HSE06 gives orthorhombic lanthanum molybdenum boride LaMoB₄ (space group No. 55) a theoretical least direct gap of 0.57 eV.
HSE06 gives cubic KAg₃Ge₄Si₃S₁₂ (space group No. 218) a theoretical least direct gap of 3.32 eV and a theoretical band gap with spin-orbit coupling of 3.28 eV.